First-principles data

PtCoO2(0001)/ThCl4(100) Schottky contact
functional: r2SCAN+rVV10 with HSE06 band edges
remark: this method failed a lab check: a barrier's change between two metals on one substrate
n-SBH: 0.53 eV
p-SBH: 4.55 eV

Ta2GaC(0001)/RbNdS2(0001) Schottky contact
functional: r2SCAN+rVV10 with HSE06 band edges
remark: this method failed a lab check: a barrier's change between two metals on one substrate; 4f levels left out
n-SBH: 2.75 eV
p-SBH: 0.32 eV

Ir(100)/SnO(001) Schottky contact
functional: r2SCAN+rVV10 with HSE06 band edges
remark: this method failed a lab check: a barrier's change between two metals on one substrate
n-SBH: 0.23 eV
p-SBH: 0.01 eV

Y2In/AlN(000-1) Schottky contact
functional: r2SCAN with HSE06 band edges
remark: this method failed its lab check
n-SBH: 2.77 eV
p-SBH: 2.84 eV

LaSb(100)/HgCdTe2(001) [zincblende (100)] Schottky contact
functional: r2SCAN+rVV10 with HSE06 band edges
remark: this method failed a lab check: a barrier's change between two metals on one substrate
n-SBH: 0.01 eV
p-SBH: 0.42 eV

Pd20Te7(11-20)/BaSe3(100) Schottky contact
functional: r2SCAN+rVV10 with HSE06 band edges
remark: this method failed a lab check: a barrier's change between two metals on one substrate
n-SBH: 0.79 eV
p-SBH: 1.07 eV

Hf3Si2/InAlAs2(001) Schottky contact
functional: r2SCAN with HSE06 band edges
remark: this method failed a lab check: a barrier's change between two contacts on one III–V crystal; this method failed a lab check: a barrier's change between two nitrides or other such compounds on Si or Ge
n-SBH: 0.28 eV
p-SBH: 1.08 eV

IrSn/β-Ga2O3(100) Schottky contact
functional: r2SCAN with HSE06 band edges
remark: this method failed its lab check
n-SBH: 0.63 eV
p-SBH: 3.56 eV